rhombohedral LaAlO3 (R-3c), V migration by the interstitial mechanism, path: the lowest for long-range travel along one line, charge +2 | r2SCAN (remark: rough, as the host's stress is far from linear; a rival form or path lies close; the supercell may bias an open shell's anisotropy; it may have changed its form; not checked against measurements) | activation energy for migration in the most favorable orientation, uniaxially stressed along [100] to +1% strain 0.743 eV